First-principles data

Within DFT-PBEsol, ordered Mg<sub>0.2</sub>Zn<sub>0.8</sub>S<sub>0.6</sub>Te<sub>0.4</sub> (R3m) is found to have an elastic constant C33 of 118.1 GPa, an elastic constant C44 of 13.19 GPa, a Poisson's ratio (Hill average) of 0.336, a longitudinal speed of sound in a polycrystal of 4.360 km/s, a transverse speed of sound in a polycrystal of 2.168 km/s and an elastic Debye temperature of 253.6 K.